Simulation summary

Calculations on ZnMg2 [R32] with revPBE yield an electronic density of states near the Fermi level (within about 0.2 eV) of 0.315 states/eV per atom and a relative total energy (P-6m2 phase taken as zero) of -14.48 meV per atom. With optB88-vdW, we obtain for TiZrHfTe6 [P3m1] (+1.5% biaxial (0001) strain at constant perpendicular cell length) an electronic density of states near the Fermi level (within about 0.2 eV) of 0.333 states/eV per atom, an energy relative to the unstrained structure of 4.113 meV per atom and a ⟨σ∥⟩ (tension positive) of 1.423 GPa. With DFT (PBE), we obtain for BiSbO2Te2 [Cmmm] an electronic density of states near the Fermi level (within about 0.2 eV) of 0.362 states/eV per atom. Calculations on Ni2GeSi [P21] with rev-vdW-DF2 yield an electronic density of states near the Fermi level (within about 0.2 eV) of 0.386 states/eV per atom. With DFT-LDA, we obtain for merenskyite (palladium ditelluride) an electronic density of states near the Fermi level (within about 0.2 eV) of 0.474 states/eV per atom and an average band velocity magnitude at EF of 6.856 10⁵ m/s. With DFT (PBE), we obtain for BiPtRhLi [F-43m] (remark: doubtful: the average over energy may be far from the value at the Fermi level itself, and can even change the other way) an electronic density of states near the Fermi level (within about 0.2 eV) of 0.903 states/eV per atom. With PW91, we obtain for CuAg5Ge2 [Pmm2] an electronic density of states near the Fermi level (within about 0.2 eV) of 0.274 states/eV per atom. Calculations on Re2SSe3 [P3m1] (using the W2SSe3 cell parameters) with vdW-DF-cx yield an electronic density of states near the Fermi level (within about 0.2 eV) of 0.852 states/eV per atom.